Simulation summary

tetragonal PmGdV2O8 in I-4m2, #119 was studied in r²SCAN, where its conduction-band effective mass parallel to the ab plane equals 1.3 m0 and its conduction-band effective mass along c equals 0.96 m0.